Simulation summary

formula	system	method	remark	result
gaseous As(iPr)	name: isopropylarsenic	ωB97M-V//ωB97X-D3(BJ)	not checked against measurements	adiabatic ionization energy 7.82 eV
amorphous SiO2 with 4.1 OH per nm²	C atom (in a molecule with no bond to the surface; bonded to 3 H and C) of intact adsorbed MeCHO, coverage 0.69 per nm²	PBEsol ΔSCF on r2SCAN+rVV10 geometries	its lab check passed, but had no case like this; one small patch, and a learned potential made the glass; the surface is metastable, as it has a lower form; at best metastable, as a reacted form is lower	core-level C 1s binding energy (from the vacuum level of the adsorbate-free surface, calibrated to one measured line) 291.26 eV
polar o-phase (Pca21) ZrO2 (100) film with 6 layers of metal ions and vacuum on both sides	polar axis c, 1×2 cell, bare, doped with 1 La for Zr and 1 interstitial H per 51 Å² cell, dopants in the outermost cation layer	r2SCAN+rVV10	not checked against measurements; the doped film is only metastable	mean effective coordination number of La 3.8; mean bond length of La 2.315 Å; mean Bader charge of La 2.18 e; shortest distance from La to H 2.93 Å; mean change in the bond vectors far from the dopants 0.01 Å
Al(CH3CH(CH2)CH3)F on the Al-terminated RuAl(100) surface	-	rev-vdW-DF2	-	shortest bond from adsorbate Al to surface Ru 2.43 Å; shortest bond from adsorbate Al to surface Al 2.67 Å; shortest bond from adsorbate F to surface Al 1.91 Å; Al-C bond length within the adsorbate 1.98 Å; longest C-C bond length within the adsorbate 1.54 Å; Al-F bond length within the adsorbate 1.84 Å